DFT results

r2SCAN+rVV10 run on a 6-atom Cu cluster on bare α-MoO3(010), lowest flat-lying form (remark: may include a change of the surface itself) finished: shortest Cu-Cu distance within the cluster = 2.29 Å, shortest distance to a surface O atom = 1.83 Å, net Bader charge on the cluster = 2.21 e, net Hirshfeld spin moment on the cluster = 0.0 μB, adhesion energy against the free cluster frozen in this shape (positive if bound) = 7.65 eV
r2SCAN+rVV10 run on Cu6/Pt(111), most stable three-dimensional or standing geometry (remark: the program warned about an electronic state) finished: shortest Cu-Cu distance within the cluster = 2.31 Å, shortest distance to a surface Pt atom = 2.49 Å, net Bader charge on the cluster = 1.22 e, net Hirshfeld spin moment on the cluster = 0.0 μB, adhesion energy against the free cluster frozen in this shape (positive if bound) = 11.86 eV